First-principles data

| crystal | space group | system | method | remark | result |
|---|---|---|---|---|---|
| Al₇ScN₈ | Cm | Ni_Sc center, chemically ordered alloy | DD-RSH-CAM | - | dNN(Ni–N) at q = +1 1.88 Å; Δr(Ni) from the lattice site, q = +1 0.04 Å; dNN(Ni–N) at q = 0 1.91 Å; Δr(Ni) from the lattice site, q = 0 0.04 Å; dNN(Ni–N) at q = -1 2.02 Å; Δr(Ni) from the lattice site, q = -1 0.04 Å |
| YAl3N4 | Cm | Ni on Y's site, an ordered alloy | HSE06 | - | dNN(Ni–N) at q = +4 1.76 Å; Δr(Ni) from the lattice site, q = +4 0.59 Å; dNN(Ni–N) at q = +3 1.71 Å; Δr(Ni) from the lattice site, q = +3 0.50 Å; dNN(Ni–N) at q = +1 1.85 Å; Δr(Ni) from the lattice site, q = +1 0.09 Å |
| h-BN | P63/mmc | Ni on B's site | HSE06 | - | dNN(Ni–N) at q = -2 1.92 Å; Δr(Ni) from the lattice site, q = -2 1.35 Å |
| Al₇GaN₈ | Cm | Niᵢ center, chemically ordered alloy | r2SCAN | - | dNN(Ni–N) at q = +1 1.90 Å; dNN(Ni–N) at q = 0 1.90 Å; dNN(Ni–N) at q = -1 1.85 Å; dNN(Ni–N) at q = -2 1.85 Å |
| wurtzite AlN | P63mc | interstitial Ni | r2SCAN | - | dNN(Ni–N) at q = -2 2.01 Å |
| wurtzite InN | - | Ni_In center | DD-RSH-CAM | this charge state isn't settled | dNN(Ni–N) at q = +3 1.90 Å; Δr(Ni) from the lattice site, q = +3 0.84 Å; dNN(Ni–N) at q = 0 1.97 Å; Δr(Ni) from the lattice site, q = 0 0.01 Å |